First-principles data

Sr₂TeS in R-3m, #166, electrons as charge carriers
functional: HSE06+SOC
(PF/τ)_max (300 K): 10 ×10¹⁰ W/(m K² s)
(PF/τ)_max (600 K): 28 ×10¹⁰ W/(m K² s)
(PF/τ)_max (900 K): 50 ×10¹⁰ W/(m K² s)

Pd₂GeO₆ in C2/m, #12, electrons as charge carriers
functional: r2SCAN+SOC
(PF/τ)_max (300 K): 9.4 ×10¹⁰ W/(m K² s)
(PF/τ)_max (600 K): 30 ×10¹⁰ W/(m K² s)
(PF/τ)_max (900 K): 49 ×10¹⁰ W/(m K² s)

La3BiO3 in C2/m, holes
functional: r2SCAN+SOC
remark: The undoped crystal's own electrons and holes change the coefficient by 10 μV/K or more up to 10¹⁸ per cm³ at 600 K and up to 10¹⁹ at 900 K, and the second set's often at heavier doping and lower temperature too. Those values hang on the gap, and on giving electrons and holes the same relaxation time. r2SCAN usually makes a gap too narrow. HSE06 gives these bands a gap of 0.89 eV
(PF/τ)_max (300 K): 16 ×10¹⁰ W/(m K² s)
(PF/τ)_max (600 K): 41 ×10¹⁰ W/(m K² s)
(PF/τ)_max (900 K): 56 ×10¹⁰ W/(m K² s)

SnZnCuAgTe₄ in I-4, #82, positive charge carriers (holes)
functional: r2SCAN+SOC
remark: The undoped crystal's own electrons and holes change the coefficient by 10 μV/K or more up to 10²⁰ per cm³ at 300 K, up to 10²⁰ at 600 K and up to 10²⁰ at 900 K, and the second set's often at heavier doping and lower temperature too. Those values, of which some even have their sign reversed, hang on the overlap, and on giving electrons and holes the same relaxation time. r2SCAN can close a real gap. HSE06 gives these bands a gap of 0.24 eV
(PF/τ)_max (300 K): 4.5 ×10¹⁰ W/(m K² s)
(PF/τ)_max (600 K): 18 ×10¹⁰ W/(m K² s)
(PF/τ)_max (900 K): 38 ×10¹⁰ W/(m K² s)

Ti₃Ba₂O₈ in C2/m, #12, positive charge carriers (holes)
functional: r2SCAN+SOC
(PF/τ)_max (300 K): 16 ×10¹⁰ W/(m K² s)
(PF/τ)_max (600 K): 29 ×10¹⁰ W/(m K² s)
(PF/τ)_max (900 K): 34 ×10¹⁰ W/(m K² s)

K₃BP₂ in C2/c, #15, positive charge carriers (holes)
functional: HSE06+SOC
(PF/τ)_max (300 K): 10 ×10¹⁰ W/(m K² s)
(PF/τ)_max (600 K): 22 ×10¹⁰ W/(m K² s)
(PF/τ)_max (900 K): 28 ×10¹⁰ W/(m K² s)

BaNb2V2O11 in R-3m, electrons
functional: HSE06+SOC
(PF/τ)_max (300 K): 8.7 ×10¹⁰ W/(m K² s)
(PF/τ)_max (600 K): 28 ×10¹⁰ W/(m K² s)
(PF/τ)_max (900 K): 41 ×10¹⁰ W/(m K² s)

α-PbMgNa₂, electrons as charge carriers
functional: r2SCAN+SOC
remark: The undoped crystal's own electrons and holes change the coefficient by 10 μV/K or more up to 10²⁰ per cm³ at 300 K, up to 10²⁰ at 600 K and up to 10²⁰ at 900 K, and the second set's often at heavier doping and lower temperature too. Those values, of which some even have their sign reversed, hang on the overlap, and on giving electrons and holes the same relaxation time. r2SCAN can close a real gap. HSE06 gives these bands no gap
(PF/τ)_max (300 K): 9.9 ×10¹⁰ W/(m K² s)
(PF/τ)_max (600 K): 32 ×10¹⁰ W/(m K² s)
(PF/τ)_max (900 K): 56 ×10¹⁰ W/(m K² s)

Zr2Pd2InSb in I-42d, electrons
functional: r2SCAN+SOC
remark: The undoped crystal's own electrons and holes change the coefficient by 10 μV/K or more up to 10¹⁸ per cm³ at 600 K and up to 10¹⁹ at 900 K, and the second set's often at heavier doping and lower temperature too. Those values hang on the gap, and on giving electrons and holes the same relaxation time. HSE06 gives these bands a gap of 0.63 eV
(PF/τ)_max (300 K): 14 ×10¹⁰ W/(m K² s)
(PF/τ)_max (600 K): 33 ×10¹⁰ W/(m K² s)
(PF/τ)_max (900 K): 53 ×10¹⁰ W/(m K² s)

SnBa₄F₁₀ in I4/m, #87, electrons as charge carriers
functional: HSE06+SOC
(PF/τ)_max (300 K): 8.5 ×10¹⁰ W/(m K² s)
(PF/τ)_max (600 K): 11 ×10¹⁰ W/(m K² s)
(PF/τ)_max (900 K): 9.5 ×10¹⁰ W/(m K² s)

ZrGeTe₄ in Cmc2₁, #36, positive charge carriers (holes)
functional: r2SCAN+SOC
remark: The undoped crystal's own electrons and holes change the coefficient by 10 μV/K or more up to 10¹⁹ per cm³ at 600 K and up to 10¹⁹ at 900 K, and the second set's often at heavier doping and lower temperature too. Those values, of which some even have their sign reversed, hang on the gap, and on giving electrons and holes the same relaxation time. r2SCAN usually makes a gap too narrow. HSE06 gives these bands a gap of 0.62 eV
(PF/τ)_max (300 K): 5.7 ×10¹⁰ W/(m K² s)
(PF/τ)_max (600 K): 14 ×10¹⁰ W/(m K² s)
(PF/τ)_max (900 K): 22 ×10¹⁰ W/(m K² s)

CuGa(SO4)2 in C2/m, electrons
functional: HSE06+SOC
(PF/τ)_max (300 K): 3.2 ×10¹⁰ W/(m K² s)
(PF/τ)_max (600 K): 8.9 ×10¹⁰ W/(m K² s)
(PF/τ)_max (900 K): 18 ×10¹⁰ W/(m K² s)

K3Nb3O6(BO3)2 in P31m, electrons
functional: HSE06+SOC
highest power factor normalised by the relaxation time at 300 K with a Seebeck coefficient of magnitude no less than 100 microvolts per K: 4.2 ×10¹⁰ W/(m K² s)

Ca4(CN2)N2 in Pnma, electrons
functional: HSE06+SOC
(PF/τ)_max (300 K): 3.0 ×10¹⁰ W/(m K² s)
(PF/τ)_max (600 K): 8.0 ×10¹⁰ W/(m K² s)
(PF/τ)_max (900 K): 13 ×10¹⁰ W/(m K² s)

AuGeAs in C2, #5, positive charge carriers (holes)
functional: HSE06+SOC
highest power factor normalised by the relaxation time at 300 K with a Seebeck coefficient of magnitude no less than 100 microvolts per K: 11 ×10¹⁰ W/(m K² s)
highest power factor normalised by the relaxation time at 600 K with a Seebeck coefficient of magnitude no less than 100 microvolts per K: 54 ×10¹⁰ W/(m K² s)

PrLi₃Sb₂ in P-3m1, #164, electrons as charge carriers
functional: r2SCAN+SOC
remark: The undoped crystal's own electrons and holes change the coefficient by 10 μV/K or more up to 10²⁰ per cm³ at 300 K, up to 10²⁰ at 600 K and up to 10²⁰ at 900 K, and the second set's often at heavier doping and lower temperature too. Those values hang on the overlap, and on giving electrons and holes the same relaxation time. r2SCAN can close a real gap. In the DFT code and without spin-orbit coupling, HSE06 gives these bands a gap of 0.07 eV
highest power factor normalised by the relaxation time at 600 K with a Seebeck coefficient of magnitude no less than 100 microvolts per K: 24 ×10¹⁰ W/(m K² s)